Q: What does r2SCAN+rVV10 give for the ligand transfer F* + Si(CH3)4 → CH3* + SiF(CH3)3, which hands CH3 to a top Ga atom (originally bonded to 5 F) on 5-fold site on the GaF3(01-12) surface (2.01 nm² cell)?
A: The length of the new C-Ga bond in the product is 1.94 Å.

Q: What does r2SCAN+rVV10 give for the reaction C3H8(g) → CH(CH3)2* + H* (dissociative adsorption; CH(CH3)2 goes to the Ga rest atom and H to the Ga adatom) at an adatom and the nearest rest atom (bare Ga and bare Ga) on GaN (0001) surface, 2×2, Ga adatoms, otherwise adsorbate-free (1.05 nm² cell)?
A: The length of the new C-Ga bond in the product is 2.05 Å and the length of the new H-Ga bond in the product is 1.81 Å.

Q: What does r2SCAN+rVV10 give for the ligand transfer F* + Zn(C2H5)2 → C2H5* + ZnF(C2H5), which hands C2H5 to a top Ga atom (originally bonded to 3 F and 2 O) on fluorinated β-Ga2O3(010) with 11.6 F/nm² (1.37 nm² cell) (remark: the product has a lower form; the surface is metastable, as it has a lower form)?
A: The length of the new C-Ga bond in the product is 1.96 Å.